Simulation summary

Q: What does r2SCAN give for the (110) surface plane of vanadium tungsten germanide (VW₄Ge₃) in I4/mcm, No. 140?
A: The surface energy is 1.6 J/m2.

Q: What does r2SCAN give for the (112) surface of CaLa2ZrO6 in P21?
A: The surface energy is 1.1 J/m2.